First-principles data

[rev-vdW-DF2] uncovered (10-10) surface of hexagonal wurtzite-type ZnO, ordered monolayer of the carboxylic acid C12H24O2 (R-COOH → RCOO* + H*, R = undecyl, H* on a surface anion) (remark: not checked against measurements; a small difference, which magnifies errors): reaction energy per added molecule (on going from 2.98 to 3.98 per nm², negative if favourable) = -2.2 eV, reaction energy per added molecule (on going from 3.98 to 4.47 per nm², negative if favourable) = -2.0 eV
[r2SCAN+rVV10 on rev-vdW-DF2 geometries] bare tetragonal SrTiO3(001), TiO2-ended, ordered monolayer of the amine C6H7N (R-NH2 → RNH2*, R = phenyl) (remark: not checked against measurements; a small difference, which magnifies errors): reaction energy per added molecule (on going from 2.20 to 3.30 per nm², negative if favourable) = -1.5 eV
[r2SCAN+rVV10 on rev-vdW-DF2 geometries] bare (101) surface of anatase TiO2, ordered monolayer of the thiol C6H5F9S (R-SH → RS* + H*, R = 1H,1H,2H,2H-perfluorohexyl, H* on a surface anion) (remark: not checked against measurements; a small difference, which magnifies errors; at one density or more, protons moved, so the layer isn't quite the equation's product): reaction energy per added molecule (on going from 2.07 to 2.58 per nm², negative if favourable) = -1.4 eV, reaction energy per added molecule (on going from 2.58 to 3.45 per nm², negative if favourable) = -1.2 eV
[BEEF-vdW on rev-vdW-DF2 geometries] m-ZrO2(-111) (hydroxylated, 4.5 bridging OH per nm²), ordered monolayer of the silanetriol C8H20O3Si (O-H* + R-Si(OH)3 → O-Si(OH)2R* + H2O, R = octyl) (remark: not checked against measurements; the silanes aren't cross-linked; a small difference, which magnifies errors; at one density or more, includes a rearrangement of the surface; at one density or more, protons moved, so the layer isn't quite the equation's product): reaction energy per added molecule (on going from 2.25 to 4.51 per nm², negative if favourable) = -0.5 eV
[r2SCAN+rVV10 on rev-vdW-DF2 geometries] uncoated RuAl(110) substrate, ordered monolayer of the thiol C12H26S (R-SH → RS* + ½ H2, R = dodecyl) (remark: not checked against measurements; r2SCAN+rVV10's magnetism here may be an artefact; a small difference, which magnifies errors): reaction energy per added molecule (on going from 3.19 to 3.99 per nm², negative if favourable) = -3.9 eV, reaction energy per added molecule (on going from 3.99 to 5.32 per nm², negative if favourable) = -2.4 eV
[optB88-vdW on rev-vdW-DF2 geometries] clean Ir(111), ordered monolayer of the phosphonic acid C6H7O3P (R-PO(OH)2 → RPO3H* + ½ H2, R = phenyl) (remark: not checked against measurements; a thicker slab probably binds a little more strongly; a small difference, which magnifies errors): reaction energy per added molecule (on going from 3.93 to 4.49 per nm², negative if favourable) = -1.3 eV, reaction energy per added molecule (on going from 4.49 to 5.24 per nm², negative if favourable) = -1.4 eV
[r2SCAN+rVV10 on rev-vdW-DF2 geometries] bare β-Ga2O3(010), ordered monolayer of the thiol C8H18S (R-SH → RS* + H*, R = octyl, H* on a surface anion) (remark: not checked against measurements; the uncoated surface has a lower, rebuilt form; a small difference, which magnifies errors): reaction energy per added molecule (on going from 1.46 to 2.91 per nm², negative if favourable) = -2.4 eV, reaction energy per added molecule (on going from 2.91 to 4.37 per nm², negative if favourable) = -2.0 eV
[rev-vdW-DF2] Si(111), with one H on each top Si atom, ordered monolayer of the alkene C13H24 (Si-H* + R-CH=CH2 → Si-CH2CH2R*, R = undec-10-enyl) (remark: not checked against measurements; a small difference, which magnifies errors): reaction energy per added molecule (on going from 3.13 to 3.91 per nm², negative if favourable) = -2.6 eV, reaction energy per added molecule (on going from 3.91 to 5.21 per nm², negative if favourable) = 0.5 eV
[rev-vdW-DF2] clean W(110), ordered monolayer of the alkyne C20H38 (R-C≡CH → RCC* + ½ H2, R = octadecyl) (remark: not checked against measurements; a small difference, which magnifies errors): reaction energy per added molecule (on going from 3.54 to 4.04 per nm², negative if favourable) = -4.4 eV, reaction energy per added molecule (on going from 4.04 to 4.72 per nm², negative if favourable) = -5.0 eV
[optB88-vdW on rev-vdW-DF2 geometries] clean Nb(110), ordered monolayer of the thiol C10H5F17S (R-SH → RS* + ½ H2, R = 1H,1H,2H,2H-perfluorodecyl) (remark: not checked against measurements; a small difference, which magnifies errors): reaction energy per added molecule (on going from 2.61 to 3.26 per nm², negative if favourable) = -3.9 eV, reaction energy per added molecule (on going from 3.26 to 3.72 per nm², negative if favourable) = -3.7 eV
[BEEF-vdW on rev-vdW-DF2 geometries] clean β-Mo2N-structure W2N(001), tetragonal phase, ordered monolayer of the carboxylic acid C9H18O2 (R-COOH → RCOO* + ½ H2, R = octyl) (remark: not checked against measurements; the uncoated surface has a lower, rebuilt form; a small difference, which magnifies errors): reaction energy per added molecule (on going from 3.64 to 5.46 per nm², negative if favourable) = -2.7 eV
[r2SCAN+rVV10 on rev-vdW-DF2 geometries] bare NiAl(110), ordered monolayer of the thiol C11H22S (R-SH → RS* + ½ H2, R = undec-10-enyl) (remark: not checked against measurements; a small difference, which magnifies errors): reaction energy per added molecule (on going from 3.46 to 4.33 per nm², negative if favourable) = -1.8 eV